{"formula": "ordered Sr0.5Ca0.5MgSi", "sg": "P-3m1, no. 164", "xc": "r²SCAN", "interband contribution to ε2 at 3 eV": 13, "interband contribution to ε2 at 5 eV": 6.5}